DFT results

We ran r2SCAN+rVV10 with HSE06 band edges on a native tellurium interstitial in BeCdTe2 (space group I-42d, tetragonal) and found that its zero phonon line (electron capture at charge +1) is 2.34 eV, its relaxation energy (electron capture at charge +1) is 0.16 eV, its mean phonon energy (electron capture at charge +1) is 28 meV, its lower bound on the Huang Rhys factor (electron capture at charge +1) is 5.7, its classical barrier to nonradiative capture (electron capture at charge +1) is 7.48 eV and its emission peak if radiative (electron capture at charge +1) is 2.18 eV.

When SnMg2GeN4 (space group Pmn2_1, orthorhombic) is calculated with r2SCAN meta-GGA, the volume is 12.7 Å³ per atom.